DFT results

Task: estimate the r2SCAN meta-GGA result for scheelite-type SrMoO4 (I41/a) (+1.5% biaxial strain in the (001) plane, other dimensions held).
Answer: average nearest-neighbour interatomic distance 1.914 Å, shortest Sr–X distance (X in the first shell) 2.599 Å and distance from strontium to the furthest atom in its first coordination sphere 2.666 Å

Task: estimate the rev-vdW-DF2 result for In4BiSb2Se (I-42m) (remark: doubtful: it includes the strain energy of another functional's geometry).
Answer: E_f -0.07 eV per atom

Task: estimate the HSE06 hybrid DFT result for LiInTe2 (lithium indium ditelluride) (P-3m1, No. 164) (+1.5% axial strain along [11-20] at fixed cross-section).
Answer: lowest Γ-point phonon frequency excluding acoustic modes (imaginary reported as negative) 81.38 cm⁻¹

Task: estimate the PET-OMAD-S (machine-learned potential) result for B4PAs2Sb (Pmm2, No. 25).
Answer: volume 14.0 Å^3/atom